First-principles data

Pd1 Si2 Zr1 [Pmc2₁] | DFT (PBEsol) | heat of formation -0.58 eV per atom
Fe1 Li2 Mn1 O4 [I4̄m2], +2% uniaxial deformation along [110] | DFT (PBE) | density of states within about 0.2 eV of the Fermi energy 0.410 states/eV per atom | spin polarisation in the vicinity of the Fermi level -39.30 % | largest local spin magnetic moment μ_spin 3.803 μB | E_strain 1.982 meV atom⁻¹ | σ (uniaxial, tension positive) 4.023 GPa
Sr2TiNbO6 [P4/mmm], +1.6% biaxial strain in the (100) plane | DFT (PBE) | mean atomic volume 13.1 Å³ per atom
Ca3 Ge1 S1 [Imma] | HSE06@PBE | calculated bandgap energy 1.04 eV